* Mg2Zn3S4Se (1 0 0) surface (I-4m2), 5.8 Å thick: HSE12 calculated band gap E_g 3.60 eV
* Ti3Te2 (I4/mmm), two-dimensional crystal, 2L: HSE06+D3(BJ) (remark: doubtful) WF 4.18 eV